formula	case	method	remark	initial-state O 1s binding-energy shift (relative to its element's mean in the defect-free film) [eV]	initial-state O 1s binding-energy shift (relative to the same atom without the defect) [eV]
glassy In$_2$O$_3$	O atom (bonded to 4 In; 3.28 Å from the defect) at an O vacancy (charge +2; the missing O was bonded to 4 In; nearest metals In at 2.3 Å, In at 2.5 Å, In at 2.5 Å, In at 2.7 Å and In at 3.7 Å)	DFT-r2SCAN	not checked against measurements; a learned potential made the glass; without the cell's charged background, about 0.2 eV higher per unit of positive charge; with the core hole its sign may differ	0.06	0.21
amorphous indium gallium zinc oxide with an atomic ratio of In:Ga:Zn = 4:2:3	O atom (bonded to 1 In, 1 Ga and 1 Zn; 2.50 Å from the defect) at an O vacancy with one H 2.2 Å away (charge -1; as H on metal; the missing O was bonded to 2 In and 2 Ga; the metals nearest to the vacant site are In at 1.5 Å, Zn at 1.7 Å, In at 2.3 Å, Ga at 2.8 Å and Ga at 3.7 Å)	DFT-r2SCAN	not checked against measurements; a learned potential made the glass; metals trap two of the electrons, and in HSE06 such forms are almost never as stable as charge +1; without the cell's charged background, about 0.2 eV higher per unit of positive charge; with the core hole its sign may differ	-0.05	0.37
amorphous indium gallium zinc oxide with an atomic ratio of In:Ga:Zn = 1:4:1	O atom (bonded to 3 Ga; 2.33 Å from the defect) at interstitial H (charge -1; as H on metal; nearest metals Ga at 1.8 Å, In at 1.9 Å, Ga at 2.2 Å, Ga at 3.2 Å and Ga at 3.3 Å)	DFT-r2SCAN	not checked against measurements; a learned potential made the glass; usually not the lowest form at this charge; includes a lasting rearrangement of the glass; without the cell's charged background, about 0.2 eV higher per unit of positive charge; with the core hole its sign may differ	0.17	-0.40
amorphous In-Ga-Zn oxide (In:Ga:Zn = 2:3:1)	O atom (bonded to 2 In, 1 Ga and 1 Zn; 3.59 Å from the defect) at an O vacancy (charge +2; the missing O was bonded to 1 In and 2 Ga; nearest metals In at 1.9 Å, Ga at 2.5 Å, Ga at 2.6 Å, Ga at 3.0 Å and Ga at 3.3 Å)	DFT-r2SCAN	not checked against measurements; a learned potential made the glass; without the cell's charged background, about 0.2 eV higher per unit of positive charge; with the core hole its sign may differ	0.13	0.29
amorphous gallium zinc oxide with an atomic Ga:Zn ratio of 1:1	O atom (bonded to 1 Ga and 2 Zn; 3.56 Å from the defect) at interstitial H (charge -1; as a hydroxyl; nearest metals Ga at 2.3 Å, Zn at 2.4 Å, Zn at 2.6 Å, Zn at 2.7 Å and Zn at 2.9 Å)	DFT-r2SCAN	not checked against measurements; a learned potential made the glass; metals trap two of the electrons; without the cell's charged background, about 0.2 eV higher per unit of positive charge; with the core hole its sign may differ	-0.38	-0.02
amorphous gallium zinc oxide with an atomic Ga:Zn ratio of 1:5	O atom (neighbours Ga at 1.89 Å (which has 5 O), Zn at 1.90 Å (4 O), Zn at 1.94 Å (4 O); 3.25 Å from the defect) at an O vacancy holding two H (charge 0; as two H on metals; the missing O was bonded to 1 Ga and 3 Zn; nearest metals Zn at 1.6 Å, Ga at 2.0 Å, Zn at 2.2 Å, Zn at 2.3 Å and Ga at 3.3 Å)	DFT-r2SCAN	not checked against measurements; a learned potential made the glass; with the core hole its sign may differ	-0.41	-0.33
amorphous gallium zinc oxide with an atomic Ga:Zn ratio of 1:2	O atom (bonded to 2 Ga and 1 Zn; to 2 Ga and 2 Zn without the defect; 2.97 Å from the defect) at an O vacancy holding one H (charge -1; as H on metal; the missing O was bonded to 1 Ga and 3 Zn; nearest metals Ga at 1.7 Å, Zn at 1.9 Å, Zn at 2.1 Å, Zn at 2.3 Å and Ga at 3.5 Å)	DFT-r2SCAN	not checked against measurements; a learned potential made the glass; metals trap two of the electrons, and in HSE06 such forms are almost never as stable as charge +1; without the cell's charged background, about 0.2 eV higher per unit of positive charge; with the core hole its sign may differ	-0.17	-0.05
amorphous In-Ga oxide (In:Ga = 1:5)	O atom (bonded to 1 In and 2 Ga; 2.80 Å from the defect) at interstitial H (charge -1; as H on metal; nearest metals Ga at 1.6 Å, In at 2.3 Å, Ga at 3.0 Å, In at 3.1 Å and Ga at 3.2 Å)	DFT-r2SCAN	not checked against measurements; a learned potential made the glass; usually not the lowest form at this charge; without the cell's charged background, about 0.2 eV higher per unit of positive charge; with the core hole its sign may differ	0.17	-0.12
amorphous In-Zn oxide (In:Zn = 1:5)	O atom (bonded to 2 In and 2 Zn; 3.04 Å from the defect) at an O vacancy (charge 0; the missing O was bonded to 4 Zn; nearest metals Zn at 1.6 Å, Zn at 1.7 Å, Zn at 1.8 Å, Zn at 2.0 Å and Zn at 3.4 Å)	DFT-r2SCAN	not checked against measurements; a learned potential made the glass; with the core hole its sign may differ	0.23	0.09
amorphous indium gallium zinc oxide with an atomic ratio of In:Ga:Zn = 2:1:3	O atom (bonded to 2 In and 2 Zn; 3.48 Å from the defect) at interstitial H (charge -1; as a hydroxyl; nearest metals Zn at 2.4 Å, Zn at 2.5 Å, Ga at 2.5 Å, In at 2.8 Å and Ga at 3.0 Å)	DFT-r2SCAN	not checked against measurements; a learned potential made the glass; metals trap two of the electrons, and in HSE06 such forms are almost never as stable as charge +1; includes a lasting rearrangement of the glass; without the cell's charged background, about 0.2 eV higher per unit of positive charge; with the core hole its sign may differ	-0.06	-0.12
amorphous gallium zinc oxide with an atomic Ga:Zn ratio of 2:1	O atom (bonded to 2 Ga and 1 Zn; 2.80 Å from the defect) at interstitial H (charge +1; as a hydroxyl; nearest metals Ga at 2.2 Å, Ga at 2.4 Å, Ga at 2.6 Å, Ga at 3.1 Å and Zn at 3.3 Å)	DFT-r2SCAN	not checked against measurements; a learned potential made the glass; without the cell's charged background, about 0.2 eV higher per unit of positive charge; with the core hole its sign may differ	0.24	-0.20
amorphous Ga2O3	O atom (bonded to 3 Ga; 1.64 Å from the defect) at an O vacancy (charge +2; the missing O was bonded to 3 Ga; nearest metals Ga at 1.6 Å, Ga at 2.1 Å, Ga at 2.2 Å, Ga at 3.1 Å and Ga at 3.3 Å)	DFT-r2SCAN	not checked against measurements; a learned potential made the glass; includes a lasting rearrangement of the glass; without the cell's charged background, about 0.2 eV higher per unit of positive charge; with the core hole its sign may differ	0.18	-0.11
amorphous indium gallium zinc oxide with an atomic ratio of In:Ga:Zn = 2:1:1	O atom (bonded to 3 Ga; 3.37 Å from the defect) at an O vacancy with one H 2.9 Å away (charge -1; as H on metal; the missing O was bonded to 2 In, 1 Ga and 1 Zn; the metals nearest to the vacant site are Ga at 1.6 Å, In at 1.9 Å, Zn at 2.3 Å, In at 2.3 Å and Zn at 3.0 Å)	DFT-r2SCAN	not checked against measurements; a learned potential made the glass; it may ionize in a larger cell; metals trap two of the electrons, and in HSE06 such forms are almost never as stable as charge +1; without the cell's charged background, about 0.2 eV higher per unit of positive charge; with the core hole its sign may differ	0.01	-0.11
amorphous indium gallium zinc oxide with an atomic ratio of In:Ga:Zn = 3:1:2	O atom (bonded to 1 In, 1 Ga and 1 Zn; 4.00 Å from the defect) at interstitial H (charge -1; as H on metal; nearest metals In at 1.8 Å, Zn at 2.0 Å, Ga at 2.7 Å, In at 2.8 Å and Zn at 2.9 Å)	DFT-r2SCAN	not checked against measurements; a learned potential made the glass; usually not the lowest form at this charge; includes a lasting rearrangement of the glass; without the cell's charged background, about 0.2 eV higher per unit of positive charge; with the core hole its sign may differ	0.06	-0.15
amorphous In-Ga oxide (In:Ga = 1:1)	O atom (bonded to 1 In and 2 Ga; 3.40 Å from the defect) at an O vacancy holding two H (charge 0; as two H on metals; the missing O was bonded to 3 In and 1 Ga; nearest metals In at 1.9 Å, In at 2.1 Å, Ga at 2.4 Å, In at 2.5 Å and In at 3.9 Å)	DFT-r2SCAN	not checked against measurements; a learned potential made the glass; with the core hole its sign may differ	0.37	0.08
amorphous In-Ga-Zn oxide (In:Ga:Zn = 5:1:6)	O atom (bonded to 2 In and 2 Zn; 3.71 Å from the defect) at an O vacancy (charge 0; the missing O was bonded to 2 In and 1 Ga; nearest metals In at 1.6 Å, Ga at 1.7 Å, In at 2.4 Å, Zn at 3.3 Å and In at 3.6 Å)	DFT-r2SCAN	not checked against measurements; a learned potential made the glass; it may ionize in a larger cell; with the core hole its sign may differ	0.27	-0.09